[DFT (r2SCAN)] Ru6LaBa2Sb6 (space group Fmmm): mean distance from La to its 16 nearest neighbours = 3.592 Å